{"formula": "Ni6Y2B", "sg": "R-3m", "xc": "r²SCAN", "EFG tensor eigenvalue V_zz for Y [×10²¹ V/m²]": -1.89, "asymmetry parameter of the electric field gradient at Y": 0.00, "EFG tensor eigenvalue V_zz for Ni [×10²¹ V/m²]": 2.08, "asymmetry parameter of the electric field gradient at Ni": 0.85, "Ni quadrupolar coupling constant C_Q (absolute value) [MHz]": 8.16, "frequency of the uppermost Ni NQR line [MHz]": 4.54}